Calculated properties

| crystal | space group | system | method | remark | result |
|---|---|---|---|---|---|
| Sc3InS6 | R3 | - | r2SCAN | signs depend on the cell's orientation | piezoelectric constant d11 1.1 pC/N; piezoelectric constant d14 -1.4 pC/N; piezoelectric constant d15 3.2 pC/N; piezoelectric constant d22 0.8 pC/N; piezoelectric constant d31 1.6 pC/N; piezoelectric constant d33 -2.2 pC/N |
| tetragonal K2Na4Be2O5 (potassium sodium beryllium oxide) | P4_2/mnm, no. 136 | 600 K | r2SCAN | - | Λ_median of heat-carrying phonons 10 nm; median group velocity of heat-carrying phonons 3.2 km s⁻¹; median relaxation time of heat-carrying phonons 2.6 ps |